TiB (I41/amd); HSE06 (remark: doubtful: it includes the strain energy of another functional's geometry); heat of formation: -0.91 eV per atom [experiment: TiB (Pnma): formation enthalpy -160 kJ/mol, or -0.829 eV/atom (298 K)]
ZnPb$_{2}$O$_{2}$I$_{2}$ (C2/m, #12), same cell size and shape as Pb$_{2}$CdO$_{2}$I$_{2}$; LDA; lowest zone-centre optic mode frequency (negative when imaginary): 44.23 cm⁻¹